Calculated properties

Within r2SCAN, GaPt6Sn in Fm-3m (under 9 GPa pressure) is found to have a density of states within about 0.2 eV of the Fermi level of 0.458 states/eV per atom.
Within PBEsol, O8Pb5Sn3 in Cm is found to have a hole mass (harmonic mean over directions) of 1.809 m_e.
Ge5SSe4SnTe in Cm was studied in PBEsol, where its volume equals 23 Å³/atom.
CdHg3In4La4Mg4 in P-43m (constrained to the Mg4La4Zn3CdIn4 lattice) was studied in PBEsol, where its bulk modulus equals 69 GPa.